DFT results

HISS gives C₁₄H₂₄Si₂ (space group C2/m) (at 1.5 GPa) (remark: doubtful) an electron effective mass of 1.80 electron masses.